Calculated properties

We ran optB88-vdW on the (0001) surface of RhZn2Ga [P6_3/mmc] (11.9 Å thick layer) (remark: doubtful: it includes the strain energy of another functional's geometry) and found that its surface energy per unit area is 1.2 J m⁻².